Simulation summary

formula & system & theory & remark & shortest distance reached between the projectile and any chlorine atom [Å] & shortest distance reached between the projectile and any silicon atom [Å] & maximum Si recoil energy in the slab [eV] & maximum Cl recoil energy in the slab [eV] \\
\hline
Si(100)-(2×1):Cl with one Cl per dimer Si atom & one impact of a neutral 25 eV Ar atom, incident along the normal, on a line that passes 1.91 Å from Si 1.2 Å below the top and 0.14 Å from Si 2.5 Å below the top, slab at 0 K & r2SCAN molecular dynamics & one trajectory, not a mean & 2.63 & 1.61 & 11.79 & 0.15 \\